According to GW (G0W0 from r2SCAN), orthorhombic ordered PbZr0.2Ti0.8O3 (space group Cmm2, no. 35) (start: r²SCAN) has a theoretical band gap of 3.61 eV.

At the DFT (r2SCAN) level, Ti16Ga8Ge16Si8B (space group Pmm2) (no spin) shows a D_calc of 6.00 g cm⁻³, an atomisation energy per atom of 4.57 eV per atom and an electronic DOS g(EF) of 0.281 per eV per atom.

According to hybrid DFT (HSE06), orthorhombic Ba4In6O13 (space group Iba2, no. 45) has a formation energy of -1.98 eV per atom.

At the DFT (r2SCAN) level, tetragonal ordered Mg0.25Cd0.25Zn0.5Te (space group I-4, no. 82) shows a D_calc of 5.14 g cm⁻³, an E_compound − E_competing phases of 10 meV/atom and an atomisation energy per atom of 2.53 eV per atom.

At the G0W0 from r2SCAN level, monoclinic ordered Hg0.5Cd0.5O (space group C2/m, no. 12) shows a quasi-particle gap from single-shot GW of 2.00 eV.

According to DFT (r2SCAN), tetragonal NaAg4F5 (space group I4/mmm, no. 139) has an ε_elec from r2SCAN of 3.71.

According to r2SCAN+U, the (001) surface of MgFeGaO4 (space group Imma) has a surface energy of 1.35 J m⁻².

At the the study of adsorption in HSE06+D4 (starting from r2SCAN+rVV10's structures) level, the (110) face of tetragonal La2PbTe (space group P4/mmm, no. 123) shows a ΔE_ads(CO) at the HSE06-D4 level of -0.65 eV.

According to DFT (r2SCAN), orthorhombic Sc3AlC4 (space group Immm, no. 71) has a cell volume per atom of 11.6 Å³/atom.

According to the study of a defect (r2SCAN, against HSE06's band edges), interstitial Co in β-CdP2 (space group P43212) has an E_form (mid-gap Fermi level, growth conditions favoring the defect) of 2.66 eV and an interstitial formation energy at mid-gap (elemental reference) of 1.42 eV.

At the r2SCAN+rVV10 level, the (010) face of orthorhombic CdAlSbSe (space group Pca2_1, no. 29) shows a surface energy of 0.36 J m⁻².

According to G0W0 from r2SCAN, CeTeO5 (space group C2/c) has a theoretical minimum direct gap minus fundamental gap from G0W0, excluding exciton binding of 0.08 eV.

At the DFT (PBEsol) level, an isolated Cr solute atom in monoclinic ZrTi4N (space group C2/c, no. 15) shows an enthalpy of solution of Cr substituting for Zr of 0.99 eV, a Zr-site substitutional solution enthalpy of Cr at solute saturation of 1.16 eV and a misfit volume of substitutional chromium on the zirconium sublattice of -8.2 Å^3.

According to DFT (r2SCAN), Na4NpSe5 (space group I4/m) has a formation energy of -1.26 eV per atom.

According to DFT (r2SCAN), trigonal SrAlGeH (space group P3m1, no. 156) has a cell volume per atom of 19.4 Å³/atom.

At the DFT (r2SCAN) level, the (105) face of tetragonal Ba2MnZn2As2O2 (space group I4/mmm, no. 139) (remark: on (105), with the saddle 0.42 eV below the gas) shows an Ea(NH3(g) dissociative adsorption, r2SCAN) of 0.00 eV.

According to hybrid DFT (HSE06), rhombohedral ordered Sr0.25Ca0.75O (space group R-3m, no. 166) has a theoretical direct gap Eg^dir of 5.37 eV and a bandgap calculated with spin–orbit coupling (SOC) of 5.02 eV.

According to DFT (r2SCAN), the (0001) surface of GaAl3O6 (space group R-3) has a surface energy of 1.52 J m⁻².

At the r2SCAN+rVV10 level, C6H8N4S (space group C2/c) shows an elastic shear modulus of 7 GPa and a Young modulus of 18 GPa.

According to DFT (r2SCAN), tetragonal Hf2WSi2 (space group P4/mbm, no. 127) has an elastic shear modulus of 126 GPa and a Young modulus of 310 GPa.

At the hybrid DFT (HSE06) level, monoclinic CaFeReO6 (space group Pc, no. 7) shows a net spin moment of 0.00 μB/atom.

At the r2SCAN+rVV10 level, cubic La3MgN (space group Pm-3m, no. 221) shows a bulk modulus K of 60 GPa.

According to r2SCAN+rVV10, the (001) face of monoclinic Zn3Mo2O9 (space group P2_1/m, no. 11) has a surface energy of 0.62 J m⁻².

According to DFT (r2SCAN), rhombohedral Ti4CuN2 (space group R-3m, no. 166) (remark: the magnetic order is undecided) has a largest local moment of 0.24 μB, a magnetization of 0.11 T, a Fermi-level spin polarization magnitude of 24 % and an E(lowest non-FM order) − E(FM) of 0.0 meV per magnetic atom.